First-principles data

Calculations on Cr₂MnFeO₆ (C2/c) with PBE+U yield a cell parameter a of 9.526 Å, a unit-cell parameter b of 5.620 Å, a c-axis lattice parameter of 9.112 Å and a conventional-cell β of 110.5 degrees.
With HSE06 hybrid DFT, we obtain for SrLu₂HfO₆ (R3̄) (+2% biaxial strain in the (0001) plane) a theoretical band-gap energy of 5.30 eV.